First-principles data

According to LAK on r²SCAN geometries, an O atom (bonded to 2 In and 2 Zn; 3.42 Å from the defect) at interstitial H (charge -1; as a hydroxyl; nearest metals Zn at 2.4 Å, Ga at 2.5 Å, In at 2.5 Å, In at 2.8 Å and Ga at 3.2 Å) in amorphous InGaZnO4 of low density (5.53 g/cm³) (remark: such values missed their lab check; a learned potential made the glass; metals trap two of the electrons, and in HSE06 such forms are almost never as stable as charge +1; includes a lasting rearrangement of the glass; the sign means little, as η is near 1) has a quadrupole coupling C_Q of ¹⁷O of -2.78 MHz.